First-principles data

| compound | case | method | remark | net spin population on the first reactant's atoms |
|---|---|---|---|---|
| gas-phase silylation TS for MoF$_5$ + Si$_2$H$_6$ → Mo(SiH$_3$)F$_4$ + SiH$_3$F | along the doublet reaction coordinate | ωB97X-D3(BJ) | - | 1.07 |
| initial complex of MoOCl$_3$ with BH$_3$ on the gas-phase ligand-exchange pathway to MoH(O)Cl$_2$ + BH$_2$Cl | doublet state | ωB97X-D3(BJ) | - | 0.99 |
| transition state of the gas-phase reaction HfCpCl3 + Si(NH2)3 → HfCpCl2 + SiCl(NH2)3 | doublet path; second reactant: a molecular model of a K centre, which is a threefold Si with an unpaired electron; surface modeled: silicon nitride | ωB97X-D3(BJ) | another of the model's groups binds in the highest saddle, which may lie too low | 0.76 |
| abstraction TS for ZrCl$_4$(g) + SiCl$_3$(g) → ZrCl$_3$(g) + SiCl$_4$(g) | along the doublet reaction coordinate | ωB97X-D3(BJ) | - | 0.47 |
| transition state of the gas-phase ligand exchange Ni(acac)2 + AlH3 → NiH(acac) + AlH2(acac) | triplet path, step 2 of 2; acac: acetylacetonate | ωB97X-D3(BJ) | - | 1.81 |
| complex of Ir(SiH3)Cl2 with SiH3Cl resulting from gas-phase silyl group transfer between IrCl3 and Si2H6 | triplet | ωB97X-D3(BJ) | - | 1.78 |
| the transition state of the gas-phase ligand exchange Mo(N(CH3)2)4 + BH3 → MoH(N(CH3)2)3 + BH2N(CH3)2 | triplet path, step 2 of 2 | ωB97X-D3(BJ) | - | 1.91 |
| transition state of the gas-phase silylation Ni(tmeda)Cl2 + Si2H6 → Ni(tmeda)(SiH3)Cl + SiH3Cl | triplet path; tmeda: tetramethylethylenediamine | ωB97X-D3(BJ) | - | 1.77 |